With GLLB-SC, we obtain for a sheet of BiSbS3 (space group C2/m) (2 layers) a calculated smallest direct gap of 2.212 eV.